DFT results

Formula; Space group; System; Theory; Remark; Substitution energy E_sub [eV]
211 MAX phase Nb2AlC; -; Cd_Al, under -0.75% of biaxial strain in the (0001) plane (on the ordered crystal's own axes), 1 in 8; LDA; doubtful: it includes the strain energy of another functional's geometry; 1.01
MgZnTe2; P-4m2; Cl substituting for Te, 1 in 16; PBEsol; -; 0.35
TaSi2 (tantalum disilicide); P3112, #151; Zr_Ta, 1 in 9; PBEsol; -; -0.25
Hf4CN2; I-4m2, #119; Zr_Hf (4-fold site), 1 in 20; r2SCAN; -; -0.17